Relaxed structures from a DFT study of interstitial O near the interface of amorphous HfO2 on amorphous Al2O3

They can include metastable forms and reference structures, such as a clean host or a free molecule. Learned potentials proposed many of the starting structures, and made any amorphous part.

A periodic cell (Al104Hf80O317, charge +1, net moment 1 μB), relaxed in HSE06:
501
Lattice="11 11 0 -11 11 0 0 0 23.3476" pbc="T T T"
Al 3.309 7.175 0.029
Al 3.315 18.168 0.004
O 0.761 15.526 0.147
O 0.757 4.522 0.155
Hf 0.053 17.561 0.23
Hf 0.047 6.561 0.252
Hf 1.196 9.518 0.342
Hf 1.194 20.508 0.345
Hf -6.299 13.296 0.427
Hf 4.698 13.288 0.431
O -1.326 3.074 0.513
O 3.759 5.466 0.538
O -8.591 11.18 0.535
O 2.415 11.185 0.528
O -1.323 14.08 0.508
O 3.764 16.461 0.515
O -3.854 7.269 0.604
O 7.14 7.272 0.607
Hf -2.824 12.842 0.791
Hf 8.17 12.84 0.799
Hf -6.471 9.994 0.96
Hf 4.522 10 0.984
Hf 8.085 8.946 1.09
Hf -2.926 8.951 1.072
O 1.752 18.609 1.145
O 1.746 7.625 1.169
O -0.939 8.238 1.153
O -0.926 19.236 1.155
O -6.572 7.831 1.316
O 4.423 7.829 1.343
O -2.399 10.989 1.466
O 8.592 10.981 1.478
O -3.538 4.986 1.589
O -3.537 15.991 1.577
O 0.996 1.949 1.685
O 0.998 12.953 1.674
Hf -5.65 5.81 1.849
O -4.672 9.835 1.788
O 6.322 9.82 1.811
Hf 5.343 5.818 1.861
O 5.056 14.748 1.949
O -5.936 14.758 1.947
O -0.826 5.635 2.009
O 4.401 12.137 1.998
O -6.589 12.154 1.998
O -0.813 16.654 2.012
Hf 0.085 14.78 2.143
Hf 0.069 3.78 2.153
O 0.867 9.895 2.342
O 0.899 20.831 2.361
O -7.553 9.939 2.631
O 3.416 9.934 2.646
O -3.938 12.766 2.598
O 7.062 12.757 2.614
Hf -8.647 11.72 2.748
Hf 2.348 11.733 2.751
Hf 2.906 19.001 3.038
O 1.631 4.433 3.056
Hf 2.889 7.998 3.075
O 1.637 15.402 3.066
Hf -0.351 8.385 3.151
O -2.55 9.046 3.159
O 8.447 9.013 3.17
Hf -0.318 19.296 3.16
Hf -2.573 5.272 3.332
O 3.903 6.281 3.335
Hf -2.561 16.261 3.3
O 3.902 17.277 3.303
Hf -3.602 10.9 3.362
Hf 7.395 10.889 3.363
O -1.462 3.491 3.535
O -4.406 6.468 3.487
O -1.448 14.495 3.53
O -4.387 17.455 3.516
Hf -5.711 13.622 3.643
O 1.158 7.23 3.709
Hf 5.293 13.647 3.666
O 1.211 18.152 3.678
O -7.527 12.835 4.118
O 3.487 12.833 4.135
O -1.574 6.978 4.176
O -1.577 17.941 4.208
O -3.922 3.961 4.328
O -3.894 14.978 4.341
O -9.738 11.832 4.437
O 1.263 11.879 4.446
O -2.021 11.584 4.476
O 8.97 11.553 4.477
Hf 2.617 5.129 4.608
O -6.474 15.228 4.586
O 4.5 15.245 4.602
Hf 2.588 16.196 4.605
Hf -3.527 7.933 4.725
Hf 7.476 7.927 4.748
O -4.634 9.748 4.712
O 6.403 9.75 4.762
O -7.776 8.51 4.929
O 3.239 8.522 4.957
O -0.231 9.183 4.989
Hf -2.6 13.52 5.048
Hf 8.389 13.504 5.042
O -0.232 20.126 4.982
O -4.533 12.557 5.12
O 6.455 12.562 5.15
Hf -0.225 11.128 5.49
Hf 10.765 11.088 5.472
O 1.885 3.506 5.567
Hf -5.285 5.558 5.624
O 1.904 14.545 5.591
Hf -5.27 16.556 5.608
O -3.244 6.029 5.716
O 5.753 7.579 5.849
O -3.248 17.053 5.805
O -5.219 7.583 5.868
O 1.367 6.06 6.049
Hf -6.364 9.261 6.004
Hf 4.651 9.289 6.022
O -6.841 11.232 6.042
O -0.915 5.113 6.135
Hf -0.442 7.197 6.079
O 4.176 11.268 6.088
Hf -8.375 12.621 6.081
Hf 2.632 12.651 6.089
O 1.288 17.073 6.057
Hf -0.55 18.172 6.149
O -0.72 2.058 6.17
O -2.42 8.608 6.217
O -0.714 13.1 6.202
O -0.971 16.097 6.198
O -2.403 19.56 6.272
O 3.795 16.899 6.445
O 3.839 5.789 6.508
O -9.591 11.012 6.824
O 1.414 11.043 6.831
O -2.875 3.187 6.896
O -6.693 13.763 6.906
O -2.889 14.17 6.918
Hf 0.65 4.145 7.027
O 4.353 13.821 6.994
Hf 0.637 15.142 7.032
Hf -5.356 12.206 7.124
Hf 5.655 12.246 7.18
O 0.94 8.21 7.322
O -1.096 10.632 7.416
O 9.904 10.618 7.409
O 0.841 19.193 7.366
O -4.716 5.019 7.501
Hf -2.561 5.126 7.467
O -3.267 11.812 7.474
O 7.736 11.826 7.495
O -4.732 15.991 7.498
Hf -2.631 16.089 7.523
Hf -3.075 9.828 7.575
Hf 7.927 9.843 7.587
Hf 2.53 17.97 7.641
Hf 2.585 6.947 7.657
O -5.124 10.111 7.661
O 5.889 10.123 7.684
O 1.598 2.435 7.833
O -1.401 6.946 7.848
O -7.33 8.712 7.824
O 3.717 8.694 7.835
O 1.597 13.443 7.844
O -1.488 17.851 7.974
Hf -1.567 1.808 8.07
Hf -1.591 12.793 8.085
O -0.923 3.812 8.411
O 1.502 5.356 8.416
Hf 0.655 9.943 8.358
O 1.507 16.349 8.414
Hf 0.664 20.969 8.363
O -0.958 14.843 8.466
Hf -6.191 15.027 8.501
O -7.175 11.781 8.636
Hf 4.905 15.038 8.614
O 3.88 11.801 8.669
O -5.069 13.314 8.816
O 6.014 13.363 8.918
O 4.099 5.921 9.274
O 4.138 16.898 9.308
O 0.001 0.812 9.368
O -2.615 9.242 9.368
O 8.397 9.266 9.385
Hf -6.717 9.948 9.405
Hf 4.291 9.941 9.411
O -0.005 11.817 9.377
O -2.608 5.492 9.522
Hf -8.78 12.671 9.608
Hf 2.232 12.664 9.611
O 3.19 3.529 9.686
O 2.133 10.345 9.736
O 3.215 14.514 9.671
O -2.839 16.403 9.708
O -8.87 10.348 9.765
Hf -1.569 7.342 9.86
O 0 8.694 9.919
O 2.264 18.325 9.939
Hf -1.5 18.423 9.906
O -2.115 2.186 9.989
O 2.251 7.324 9.955
O -5.215 8.482 9.996
O 5.787 8.472 10.006
O -2.131 13.182 10.003
O 0.014 19.71 9.954
Hf 2.192 5.242 10.3
Hf 2.244 16.243 10.283
O -5.138 10.994 10.395
O 5.858 10.957 10.422
Hf -1.413 4.065 10.514
O -5.25 15.044 10.459
Hf -1.304 15.001 10.542
O 0.789 3.81 10.566
O 0.844 14.785 10.567
Hf -5.387 12.958 10.814
O 5.635 14.994 10.779
Hf -6.457 7.162 10.862
Hf 4.506 7.158 10.851
Hf 5.605 12.911 10.87
O -0.478 6.06 11.012
O -0.484 17.035 10.988
Hf -3.766 9.616 11.057
Hf 7.236 9.62 11.073
Al -4.018 16.069 11.096
O -7.339 8.986 11.243
O 3.644 8.976 11.233
O -7.258 12.549 11.243
Hf -0.805 0.858 11.297
Hf 1.531 8.892 11.349
Hf -0.786 11.816 11.301
O 3.726 12.509 11.252
Hf 1.561 19.929 11.386
O -2.629 7.883 11.487
O -2.571 18.907 11.524
O 1.296 1.462 11.578
O 1.306 12.437 11.589
O -2.724 11.25 11.755
O 8.249 11.279 11.767
O 6.259 6.505 11.867
O -2.75 4.442 12.038
Al -4.478 4.766 12.045
O 3.233 5.967 12.018
O -4.855 6.507 12.009
O 3.231 16.957 12.008
O -0.831 2.71 12.107
O -0.003 10.107 12.119
O -0.79 13.694 12.097
O -2.704 15.42 12.058
O -0.007 21.133 12.113
Al 0.869 3.184 12.229
Al 0.921 14.157 12.232
Al -8.248 12.228 12.716
Al 2.76 12.197 12.733
O -4.526 13 12.661
O 6.469 13.082 12.694
Al -0.22 17.265 12.748
Al -0.257 6.276 12.769
O 1.121 7.445 12.827
O 1.129 18.443 12.813
Al -3.515 7.335 12.965
O -4.172 9.097 12.989
O 6.821 9.084 12.995
O -5.155 15.303 13.041
Al -3.503 18.334 12.966
O 0.639 4.78 13.109
O 0.657 15.761 13.086
O -8.872 10.461 13.21
O 2.135 10.46 13.227
Al -2.889 12.296 13.309
Al 8.121 12.342 13.322
O 2.228 2.91 13.369
O 2.258 13.894 13.379
O -1.894 17.313 13.538
O -1.934 6.338 13.558
Al 2.728 6.617 13.632
O -6.767 11.647 13.648
Al 2.758 17.601 13.631
O 4.26 11.634 13.653
O -1.172 11.735 13.665
O 9.826 11.746 13.672
O -4.421 4.607 13.838
Al -10.668 10.68 13.878
Al 0.344 10.666 13.884
Al -2.519 15.546 13.908
Al -2.635 4.549 13.961
O -7.471 8.202 13.998
O 3.546 8.193 13.998
O -4.39 15.626 14.069
Al -5.375 12.525 14.173
Al 5.628 12.553 14.193
O -2.385 13.804 14.247
O -2.369 2.817 14.286
Al -7.426 10.025 14.264
Al 3.581 10.016 14.269
O 4.361 5.872 14.524
O -3.982 11.458 14.528
O 7.024 11.479 14.516
O 4.371 16.878 14.477
Al 1.507 4.088 14.68
O -4.252 7.316 14.732
O 6.759 7.267 14.703
Al -4.173 9.688 14.664
Al 6.827 9.722 14.656
Al 1.513 15.079 14.68
O 0.858 1.2 14.901
Al -0.788 2.115 14.915
O 0.852 12.196 14.895
Al -0.795 13.105 14.898
Al -6.113 7.542 15.02
Al 4.896 7.541 15.033
O 1.938 5.839 15.077
Al 5.388 15.623 15.117
O 1.943 16.827 15.064
O -0.185 9.63 15.212
O -0.195 20.632 15.205
O -5.832 9.502 15.29
O 5.181 9.491 15.289
O -0.201 14.814 15.306
Al -5.787 15.572 15.266
O -0.171 3.802 15.354
O -5.785 13.767 15.408
O 5.22 13.82 15.371
O -2.778 9.166 15.617
O 8.207 9.165 15.609
O -2.586 5.2 15.79
O -7.925 10.821 15.78
O 3.063 10.803 15.78
O -2.594 16.188 15.769
Al -2.796 7.289 15.881
Al -2.81 18.291 15.884
O 2.423 3.211 15.984
Al 2.182 12.337 16.043
Al -8.806 12.351 16.035
O 2.373 14.189 15.996
O -1.025 7.071 16.206
O -1.039 18.07 16.195
Al -1.688 10.406 16.349
Al 9.309 10.406 16.344
O -1.379 12.207 16.303
O 9.622 12.202 16.311
Al -0.769 5.176 16.438
Al -0.777 16.177 16.424
Al 0.045 8.45 16.506
Al 0.038 19.447 16.496
O -6.692 7.344 16.678
O 4.33 7.361 16.695
Al 2.24 6.249 16.818
Al 2.249 17.244 16.805
O -5.176 15.87 16.919
O 5.84 15.884 16.872
Al -6.665 10.298 17.009
Al 4.343 10.317 17.005
Al 5.5 13.42 17.143
O 1.607 18.911 17.144
O 1.616 7.918 17.155
Al -5.496 13.375 17.196
Al -3.374 4.667 17.331
O 5.288 11.749 17.284
Al -3.37 15.651 17.322
O 0.7 16.492 17.341
O 0.708 5.497 17.361
O -5.698 11.706 17.386
O -3.761 13.841 17.361
O 7.242 13.855 17.355
O -3.644 7.152 17.478
O -3.65 18.156 17.478
O -0.653 9.701 17.628
O -2.992 10.972 17.601
O 8.008 10.967 17.605
Al -2.494 12.648 17.559
Al 8.496 12.649 17.558
O -0.662 20.691 17.624
O 2.474 12.545 17.749
O -8.522 12.557 17.742
Al 2.53 3.391 17.787
Al -5.385 7.613 17.806
Al 5.62 7.639 17.83
Al 2.525 14.383 17.785
O -1.426 4.377 17.935
O 3.191 5.178 17.884
O -1.44 15.367 17.914
O 3.175 16.172 17.887
O -5.485 9.326 18.021
O 5.534 9.36 18.032
O -8.059 10.072 18.195
O 2.963 10.07 18.206
O -6.605 14.168 18.425
O 4.398 14.172 18.405
Al 4.886 15.982 18.442
Al 4.892 4.989 18.484
Al 2.115 8.659 18.689
Al 6.89 10.242 18.711
Al -4.15 10.263 18.682
Al 2.105 19.654 18.678
O 1.152 14.544 18.947
O 1.165 3.549 18.955
Al 0.144 5.05 19.041
Al 0.142 16.051 19.028
O -1.879 2.049 19.125
O -3.388 5.127 19.071
O -1.87 13.048 19.125
O -3.392 16.12 19.062
O -5.693 6.577 19.166
O 5.32 6.596 19.187
Al -0.306 10.379 19.232
Al -8.32 11.512 19.244
Al -0.311 21.379 19.225
Al -2.99 6.975 19.264
Al 2.685 11.509 19.252
Al -2.99 17.955 19.27
O -1.269 6.869 19.507
O 7.661 8.845 19.505
O -3.357 8.87 19.487
O -10.149 11.636 19.549
O -1.265 17.849 19.494
Al -2.189 3.837 19.58
O 0.859 11.632 19.561
Al -2.189 14.833 19.576
O 0.672 8.985 19.669
O 0.664 19.983 19.661
O 1.123 17.256 19.948
O 3.052 18.93 19.941
O 1.118 6.255 19.97
O 3.053 7.928 19.956
O -4.298 11.432 20.088
O 6.709 11.427 20.091
Al 0.995 2.308 20.201
Al 1.002 13.309 20.197
O -8.255 12.995 20.285
O 2.754 13.001 20.277
O 5.355 15.438 20.265
O -5.659 15.451 20.273
O -1.551 10.784 20.383
O 9.448 10.783 20.384
Al -7.036 14.22 20.398
Al 3.98 14.219 20.387
Al 0.004 18.549 20.444
O -0.739 4.219 20.545
Al 0.004 7.556 20.458
O -7.217 10.653 20.524
O 3.782 10.653 20.542
Al -2.736 12.278 20.521
Al 8.266 12.283 20.528
O -0.745 15.226 20.539
Al 2.687 6.324 20.795
O -3.176 14.038 20.842
Al 2.695 17.319 20.77
O 7.835 14.039 20.856
Al -5.272 6.097 20.971
Al 5.722 6.104 20.99
O -3.74 6.998 20.983
O -3.726 17.979 21.003
O 2.981 4.547 21.131
Al -7.021 8.9 21.132
Al 3.982 8.9 21.147
O 2.988 15.543 21.113
Al -3.753 8.736 21.196
Al 7.256 8.717 21.215
Al -5.718 11.316 21.245
Al 5.289 11.311 21.252
O -5.935 13.258 21.418
O 5.07 13.25 21.42
O -5.338 9.388 21.533
O 5.671 9.379 21.523
Al -4.615 14.498 21.637
Al 6.387 14.499 21.638
O -6.674 6.977 21.703
O 4.323 6.979 21.724
O 0.487 2.422 21.916
O 0.491 13.429 21.908
Al -1.454 10.638 22.127
Al 9.544 10.633 22.129
O 0.066 8.085 22.167
O 0.055 19.076 22.152
O -2.514 12.025 22.297
O 8.483 12.017 22.305
Al -0.621 14.879 22.35
Al -0.621 3.878 22.357
O -4.592 5.109 22.397
O 1.943 6.361 22.441
O -2.614 9.325 22.424
O 8.392 9.318 22.436
O -4.606 16.105 22.404
O 1.944 17.357 22.414
O -1.552 5.54 22.725
O -1.555 16.539 22.723
O -7.878 8.982 22.773
O 3.132 8.983 22.79
Al 2.509 4.582 22.907
O -10.928 10.949 22.891
O 0.079 10.959 22.878
Al 2.514 15.58 22.888
O -5.835 11.407 23.021
O 5.179 11.395 23.031
O -8.167 13.82 23.235
O 2.836 13.819 23.226
Al 1.355 1.578 23.293
Al -3.218 5.732 23.333
Al 1.358 12.578 23.283
O -4.373 13.733 23.289
O 6.624 13.733 23.296
Al -3.224 16.742 23.319

A periodic cell (Al104Hf80O317), relaxed in HSE06:
501
Lattice="11 11 0 -11 11 0 0 0 23.3476" pbc="T T T"
Al 3.301 7.168 0.011
Al 3.315 18.159 0.012
O 0.748 4.523 0.14
O 0.764 15.516 0.167
Hf 0.047 17.548 0.243
Hf 0.039 6.555 0.259
Hf 1.185 9.505 0.33
Hf 1.186 20.496 0.318
Hf -6.32 13.285 0.414
O -1.332 3.075 0.493
O 3.745 5.456 0.516
O -8.6 11.172 0.507
O 2.411 11.169 0.536
Hf 4.696 13.294 0.455
O -1.327 14.071 0.523
O 3.762 16.449 0.521
O -3.855 7.268 0.611
O 7.131 7.264 0.606
Hf -2.845 12.848 0.802
Hf 8.164 12.844 0.808
Hf -6.497 9.995 0.959
Hf 4.494 9.995 0.978
O 1.748 7.618 1.142
Hf 8.062 8.944 1.064
Hf -2.942 8.953 1.071
O -0.965 19.204 1.145
O -0.957 8.232 1.155
O 1.742 18.608 1.151
O -6.582 7.812 1.331
O 4.405 7.816 1.336
O -2.419 10.994 1.475
O 8.578 10.985 1.472
O -3.554 4.974 1.587
O -3.549 15.978 1.574
O 0.97 1.939 1.653
O 0.995 12.946 1.687
Hf 5.321 5.798 1.843
O -4.696 9.831 1.78
O 6.304 9.822 1.776
Hf -5.666 5.797 1.866
O -5.966 14.739 1.931
O -0.859 5.608 1.996
O -6.611 12.125 1.979
O 4.372 12.139 2.018
O 5.038 14.743 1.981
O -0.822 16.631 2.01
Hf 0.04 3.76 2.136
Hf 0.064 14.768 2.168
O 0.852 9.897 2.331
O 0.845 20.851 2.321
O -7.602 9.913 2.614
O 7.025 12.749 2.611
O -3.977 12.759 2.594
O 3.406 9.916 2.659
Hf -8.707 11.692 2.719
Hf 2.321 11.713 2.769
O 1.611 4.433 3.013
Hf 2.885 18.968 3.045
Hf 2.857 7.978 3.063
O 8.418 9.022 3.148
O 1.609 15.386 3.104
Hf -0.349 19.312 3.14
Hf -0.391 8.427 3.158
O -2.589 9.044 3.159
Hf -2.588 5.252 3.324
O 3.873 6.263 3.336
Hf 7.359 10.88 3.347
Hf -2.583 16.265 3.311
O 3.879 17.242 3.324
Hf -3.646 10.894 3.359
O -1.486 3.463 3.521
O -4.42 6.446 3.487
O -1.487 14.493 3.545
O -4.431 17.449 3.475
O 1.101 7.248 3.642
Hf -5.77 13.588 3.628
Hf 5.263 13.617 3.688
O 1.166 18.164 3.675
O -7.603 12.824 4.067
O -1.616 6.969 4.165
O 3.455 12.804 4.161
O -1.598 17.949 4.172
O -3.939 3.949 4.333
O -3.957 14.981 4.313
O -9.813 11.816 4.4
O -2.085 11.59 4.481
O 8.918 11.552 4.484
O 1.212 11.879 4.453
Hf 2.567 5.088 4.59
O -6.525 15.2 4.553
O 4.478 15.205 4.649
Hf 2.576 16.154 4.649
Hf -3.572 7.916 4.721
Hf 7.432 7.933 4.707
O -4.664 9.736 4.712
O 6.308 9.732 4.685
O -7.821 8.501 4.922
O 3.169 8.469 4.968
O -0.297 9.207 4.988
O -0.263 20.118 4.971
O -4.597 12.561 5.121
Hf -2.678 13.528 5.051
Hf 8.352 13.496 5.058
O 6.416 12.546 5.171
O 1.788 3.471 5.515
Hf 10.708 11.067 5.476
Hf -0.299 11.154 5.5
Hf -5.278 16.543 5.51
O 1.863 14.508 5.631
Hf -5.316 5.54 5.656
O -3.264 17.04 5.708
O -3.285 6.026 5.755
O 5.695 7.55 5.805
O -5.276 7.568 5.837
O 1.31 6.094 5.972
Hf -6.405 9.264 5.991
Hf 4.603 9.262 5.993
O -6.885 11.235 5.986
Hf -8.457 12.582 6.027
O -0.975 5.067 6.12
Hf -0.537 7.171 6.066
O 4.126 11.238 6.115
Hf 2.588 12.62 6.111
O 1.274 17.042 6.067
Hf -0.522 18.179 6.115
O -0.758 2.051 6.208
O -2.47 8.573 6.228
O 8.517 8.604 6.197
O -0.987 16.084 6.229
O -0.824 13.087 6.251
O 3.787 5.641 6.549
O 3.768 16.88 6.46
O -9.646 10.987 6.791
O 1.327 11.054 6.843
O -6.83 13.767 6.813
O -2.945 3.144 6.913
O -2.974 14.202 6.899
Hf 0.569 4.049 7.003
O 4.313 13.773 7.055
Hf 0.586 15.092 7.075
Hf 5.613 12.199 7.213
Hf -5.492 12.258 7.171
O 0.79 8.251 7.313
O 0.863 19.191 7.345
O 9.856 10.577 7.369
O -1.222 10.652 7.387
O -4.774 16.039 7.413
O -4.759 4.986 7.531
Hf -2.603 5.08 7.487
Hf -3.166 9.831 7.545
Hf -2.659 16.127 7.509
Hf 2.438 6.971 7.598
Hf 7.911 9.791 7.61
O -5.198 10.074 7.613
O -3.442 11.838 7.598
O 7.68 11.774 7.556
O 5.854 10.047 7.677
Hf 2.5 17.945 7.665
O 1.604 2.386 7.838
O -7.341 8.671 7.825
O 3.635 8.682 7.785
O -1.434 6.879 7.851
O 1.58 13.389 7.891
O -1.502 17.971 7.866
Hf -1.626 1.754 8.115
Hf -1.765 12.831 8.135
Hf -6.471 15.29 8.236
O 1.464 5.27 8.304
O -0.98 3.766 8.414
Hf 0.518 9.973 8.355
O 1.46 16.317 8.434
Hf 0.632 20.967 8.381
O -7.119 11.723 8.53
O -0.982 14.739 8.492
O 3.877 11.715 8.726
Hf 4.89 14.998 8.674
O -5.307 13.611 8.793
O 5.983 13.301 8.959
O 3.795 6.182 9.104
O -2.736 9.128 9.293
O 4.126 16.856 9.334
O -0.176 0.696 9.366
O 8.408 9.243 9.407
Hf 4.292 9.807 9.393
Hf -6.718 9.909 9.381
O -0.296 11.837 9.412
O -2.634 5.459 9.543
Hf 2.272 12.636 9.638
Hf -8.528 12.769 9.608
O -2.625 16.514 9.559
O 3.165 3.681 9.678
O -8.856 10.33 9.722
O 2.025 10.34 9.74
O 3.166 14.503 9.696
Hf -1.599 7.316 9.842
O 1.684 7.314 9.78
O -2.788 13.461 9.896
Hf -1.557 18.339 9.887
O 2.256 18.278 9.947
O 0.02 19.671 9.942
O -2.174 2.197 10.024
O -5.247 8.445 10.027
O 5.866 8.389 10.019
O -0.234 8.91 9.974
O -5.498 15.956 10.111
O -5.024 10.967 10.215
Hf 2.026 5.361 10.26
Hf 2.168 16.202 10.316
O 0.733 3.845 10.536
Hf -1.425 4.03 10.529
O 5.81 10.866 10.489
Hf -1.482 15.055 10.538
Hf -4.829 12.924 10.59
O 0.742 14.799 10.624
Hf 4.787 6.9 10.797
O 5.629 14.936 10.808
Hf -6.491 7.109 10.879
Hf 5.634 12.837 10.909
O -0.494 6.071 11.023
O 3.578 8.695 11.004
Hf -3.782 9.553 11.031
O -0.486 17.038 11.028
Hf 7.277 9.594 11.103
O -7.002 12.538 11.096
O -5.322 14.966 11.111
Hf 1.5 8.743 11.224
O -7.355 8.952 11.223
Hf -0.772 0.821 11.298
O 3.728 12.547 11.281
Hf 1.554 19.893 11.343
O 1.446 1.494 11.441
Hf -0.688 11.528 11.375
O -2.65 7.848 11.475
O -2.574 18.883 11.539
O 1.283 12.386 11.58
O -2.714 11.254 11.685
O 8.288 11.26 11.773
O 3.238 6.031 11.888
O -0.971 13.498 11.909
O -4.862 6.463 12.022
O 3.203 16.91 12.032
O -0.751 2.659 12.112
O -2.742 4.412 12.066
Al -4.477 4.721 12.066
O 0.064 21.149 12.127
Al 0.952 3.161 12.171
O 6.266 6.45 12.169
Al 0.732 14.085 12.234
O -2.619 15.499 12.188
O 0.086 9.947 12.285
Al -4.33 15.734 12.326
Al -8.04 12.256 12.56
O -4.361 13.218 12.631
O 6.534 13.063 12.71
Al -0.234 6.244 12.778
O 1.158 7.393 12.807
Al 2.764 12.221 12.758
Al -0.248 17.257 12.784
O 1.143 18.409 12.821
Al -3.513 7.305 12.969
O -4.156 9.083 12.982
O 6.888 9.099 13.037
Al -3.423 18.358 13.047
O 0.708 4.758 13.066
O -8.776 10.536 13.18
Al -2.717 12.431 13.241
O 0.451 15.665 13.166
O 2.323 2.894 13.304
O 2.192 10.553 13.341
Al 8.174 12.312 13.346
O 2.125 13.866 13.375
O -1.908 6.316 13.56
Al 2.787 6.639 13.565
O -6.604 11.653 13.555
O 4.327 11.668 13.633
Al 2.773 17.619 13.64
O -1.051 11.725 13.669
O 9.863 11.717 13.706
O -1.872 17.406 13.665
O -4.42 4.554 13.861
Al -10.569 10.713 13.884
Al -2.623 4.529 13.977
O -7.419 8.214 13.979
O 3.595 8.224 13.971
Al 0.438 10.638 13.99
Al -5.254 12.613 14.074
O -4.266 15.587 14.061
Al -2.467 15.575 14.106
Al -7.337 10.071 14.211
Al 5.695 12.553 14.21
O -2.327 2.802 14.292
Al 3.655 10.058 14.295
O -2.204 13.827 14.304
O 4.442 5.858 14.409
O -3.871 11.528 14.419
O 4.392 16.868 14.495
Al 1.573 4.095 14.632
Al -4.12 9.778 14.616
O 7.072 11.469 14.556
O -4.222 7.264 14.72
Al 6.882 9.702 14.705
Al 1.499 15.069 14.698
O 6.806 7.336 14.793
O 0.9 1.234 14.891
Al -0.735 2.125 14.907
O 2.018 5.849 15.032
Al -6.066 7.546 14.999
Al 4.936 7.532 14.992
O 0.886 12.166 15.041
Al -0.707 13.085 15.015
O 1.956 16.821 15.052
Al -5.605 15.608 15.168
Al 5.4 15.605 15.15
O -0.094 20.655 15.21
O -0.121 3.826 15.317
O -5.764 9.523 15.263
O 5.22 9.506 15.311
O -0.157 9.616 15.287
O -5.733 13.781 15.363
O 5.267 13.772 15.437
O -0.12 14.779 15.483
O -2.769 9.182 15.593
O 8.295 9.188 15.638
O -7.831 10.882 15.726
O -2.554 5.178 15.787
O 3.192 10.883 15.81
Al -2.786 7.303 15.871
O -2.481 16.207 15.883
Al -2.726 18.321 15.922
O 2.463 3.229 15.954
Al -8.746 12.387 15.991
O 2.467 14.21 15.988
Al 2.265 12.372 16.082
O -1.02 7.066 16.212
O 9.698 12.236 16.334
O -0.963 18.094 16.268
Al -0.732 5.177 16.415
Al -1.676 10.383 16.386
Al 9.384 10.439 16.352
O -1.365 12.172 16.354
Al -0.687 16.202 16.521
Al 0.112 19.475 16.502
O 4.329 7.308 16.645
Al 0.053 8.425 16.561
O -6.676 7.346 16.657
Al 2.312 6.267 16.78
Al 2.347 17.27 16.795
O -5.141 15.895 16.895
O 5.884 15.894 16.882
Al -6.626 10.334 16.981
Al 4.381 10.322 17.047
Al -5.466 13.396 17.145
O 1.674 18.929 17.142
O 1.643 7.921 17.168
Al 5.561 13.375 17.207
Al -3.335 4.668 17.326
O 0.755 5.509 17.32
O -3.725 13.872 17.35
O -5.641 11.724 17.399
O 7.291 13.856 17.378
Al -3.368 15.693 17.357
O 0.816 16.512 17.384
O -3.629 7.176 17.466
O 5.412 11.691 17.477
O -3.618 18.154 17.491
O -2.994 10.965 17.611
O 8.066 10.993 17.613
Al -2.5 12.64 17.577
Al 8.566 12.668 17.574
O -0.595 20.715 17.627
O -0.67 9.664 17.681
O -8.489 12.572 17.709
Al 2.556 3.405 17.755
Al -5.373 7.623 17.795
Al 5.63 7.602 17.787
O 2.57 12.577 17.779
Al 2.596 14.417 17.784
O -1.382 4.398 17.935
O 3.205 5.181 17.885
O 3.257 16.181 17.891
O -5.487 9.335 18.003
O 5.527 9.309 18.015
O -1.309 15.422 18.032
O -8.032 10.095 18.16
O 2.964 10.085 18.206
O -6.572 14.173 18.392
O 4.461 14.17 18.43
Al 4.903 4.982 18.456
Al 4.958 15.982 18.465
Al 2.13 8.667 18.699
Al -4.172 10.285 18.682
Al 6.833 10.325 18.651
Al 2.145 19.679 18.674
O 1.188 3.551 18.927
Al 0.186 5.052 19.003
O 1.245 14.541 18.973
Al 0.229 16.018 19.05
O -1.839 2.078 19.15
O -3.363 5.14 19.061
O -1.874 13.067 19.134
O -3.347 16.141 19.084
O -5.647 6.595 19.168
O 5.323 6.583 19.161
Al -8.302 11.529 19.212
Al -0.285 21.388 19.235
Al -2.992 7.001 19.259
Al -0.289 10.388 19.255
Al 2.711 11.519 19.269
Al -2.986 18.02 19.278
O -1.274 6.931 19.506
O -3.38 8.888 19.487
O 7.619 8.916 19.477
O -10.126 11.654 19.525
O 0.876 11.654 19.545
Al -2.16 3.864 19.589
Al -2.138 14.863 19.607
O -1.287 17.974 19.565
O 0.704 9.007 19.701
O 0.718 20.011 19.681
O 1.129 6.277 19.938
O -7.92 7.925 19.931
O 3.079 7.933 19.95
O 1.124 17.27 19.978
O -4.293 11.448 20.096
O 6.718 11.454 20.105
Al 1.013 2.319 20.18
Al 1.036 13.314 20.225
O -8.235 13.005 20.259
O 2.781 12.988 20.326
O -5.64 15.449 20.259
O 5.372 15.457 20.279
O -1.538 10.804 20.396
O 9.475 10.805 20.391
Al -7.016 14.227 20.377
Al 3.998 14.223 20.399
O -0.707 4.259 20.534
Al 0.012 7.567 20.46
O -7.215 10.653 20.51
O 3.806 10.652 20.535
Al -2.731 12.297 20.532
Al 8.28 12.299 20.532
Al 0.03 18.588 20.467
O -0.68 15.212 20.575
Al 2.696 6.325 20.774
Al 2.706 17.32 20.781
O -3.139 14.065 20.873
O 7.864 14.069 20.873
Al -5.258 6.111 20.984
Al 5.732 6.112 20.971
O -3.726 7.008 20.991
O -3.749 18.028 20.984
O 2.99 4.548 21.108
Al -7.015 8.903 21.131
Al 3.999 8.902 21.148
O 2.998 15.542 21.123
Al -3.752 8.745 21.195
Al 7.251 8.768 21.183
Al -5.72 11.322 21.24
Al 5.299 11.325 21.267
O -5.928 13.262 21.409
O 5.092 13.264 21.43
O -5.338 9.391 21.532
O 5.671 9.403 21.562
Al -4.605 14.505 21.634
O -6.671 6.975 21.71
O 4.33 6.979 21.715
Al 6.404 14.508 21.654
O 0.482 2.427 21.887
O 0.505 13.412 21.932
Al -1.463 10.648 22.139
Al 9.543 10.649 22.132
O 0.066 8.084 22.174
O 0.103 19.11 22.182
Al -0.623 3.887 22.339
O -2.527 12.029 22.309
O 8.472 12.025 22.311
O -4.59 5.119 22.407
O 1.937 6.356 22.414
O -2.619 9.333 22.426
O 8.396 9.327 22.421
Al -0.608 14.864 22.374
O -4.592 16.117 22.387
O 1.946 17.348 22.425
O -1.558 5.544 22.719
O -1.553 16.537 22.727
O -7.872 8.972 22.773
O 3.126 8.982 22.778
Al 2.498 4.575 22.882
O -10.927 10.969 22.885
O 0.07 10.955 22.889
Al 2.512 15.572 22.895
O -5.849 11.401 23.012
O 5.154 11.411 23.045
O -8.183 13.812 23.21
O 2.838 13.814 23.24
Al 1.333 1.563 23.264
Al -3.218 5.735 23.343
Al 1.367 12.57 23.302
O -4.39 13.736 23.289
O 6.621 13.744 23.312
Al -3.223 16.737 23.327
